[r2SCAN+D3(BJ)] C₁₇H₁₃F₃O₅S [P1̄, triclinic], 1 GPa: theoretical smallest valence-to-conduction band gap at the same k-point = 1.887 eV
[PET-OMAD-S+D3(BJ) (machine-learned potential)] xenon (Xe) [Im3̄m, cubic]: volume per atom = 57.3 Å³/atom
[rVV10] C₂₄H₁₂Cl₄N₄O₂S₈ [P1̄, triclinic], 1 GPa: theoretical band gap = 0.00 eV
[r2SCANh] NaTaI6 [C2/m], -2% biaxial strain in the (010) plane: theoretical smallest valence-to-conduction band gap at the same k-point = 1.833 eV
[HSE06] YNi2Ga [P63/mmc], -4.5% biaxial strain in the (0001) plane: theoretical band gap = 0.00 eV
[PBEsol] sodium yttrium oxide (NaYO₂) [I4₁/amd, tetragonal]: enthalpy of formation = -2.89 eV/atom
[r2SCAN+rVV10] PtN2 [Pa-3], -0.5% biaxial strain in the (111) plane: hole effective mass mh* harmonically averaged over directions = 0.270 m_0, E_strained − E_unstrained = 0.842 meV atom⁻¹, average in-plane stress (tensile positive) = -2.765 GPa
[MS-PBEl] BaSr2ZnTe4 [P2/m]: CBM effective mass = 0.16 m_0
[HSE06+D3(BJ)] VWS₃Se [P3m1, trigonal], 4 GPa: magnetization M = 0.17 μB/atom
[mBJ] AlBNP [C2/m], at 5 GPa: theoretical band gap = 2.16 eV
[PET-OMat-S (machine-learned potential)] Zr₄FeNi [I422, tetragonal]: elastic tensor component C44 = 24.87 GPa, Poisson's ratio (Hill) = 0.406
[PBEsol] TaNbC2 [C2/m], C2/m order: enthalpy of formation = -0.66 eV/atom
[r2SCAN] LuFeC₂ [P4/nmm, tetragonal] (remark: doubtful): element-resolved orbital moment for the most magnetic element = 0.043 Bohr magnetons
[LDA] Ag3CuS2 [I41/a] (remark: doubtful: it includes the strain energy of another functional's geometry): enthalpy of formation = -0.06 eV/atom
[OFR2] KHg4Bi3 [P4/mmm], -1.5% biaxial strain in the (001) plane (remark: doubtful): density of electronic states g(E) within roughly 0.2 eV on either side of the Fermi level = 0.411 states/eV per atom
[DD-PBE0] NaAlSe₂ [I4̄2d, tetragonal]: theoretical band gap = 4.25 eV
[WC] orthorhombic barium vanadium sulfide: density of electronic states g(E) within roughly 0.2 eV on either side of the Fermi level = 0.574 states/eV per atom, near-EF spin polarization = 80.06 %, highest spin magnetic moment among all atomic sites = 0.593 Bohr magnetons
[r2SCAN] IrTl₂PO₈ [Cmmm, orthorhombic]: volume per atom = 11.8 Å³/atom
[optPBE-vdW] TiPtSi [P6̄2m, hexagonal]: bulk modulus K = 180 GPa
[HSE06] Cd2LaInSi [I4mm], on the lattice of Mg2LaInSi: density of electronic states g(E) within roughly 0.2 eV on either side of the Fermi level = 0.446 states/eV per atom
[rVV10] manganese dihydride (MnH₂) [I4/mmm, tetragonal], 5 GPa (remark: not the ground state): volume per atom = 5.9 Å³/atom
[HSE06] Cd₆TeS₅ [P31m, trigonal] (remark: doubtful: it includes the strain energy of another functional's geometry): enthalpy of formation = -0.70 eV/atom
[PBEsol] MgScGa₆ [P4/mmm, tetragonal] (remark: without LO-TO splitting): highest-frequency Γ mode without LO–TO splitting = 244 cm^-1
[EAM (force field)] WAu₃ [Pmmn, orthorhombic]: bulk modulus K = 166 GPa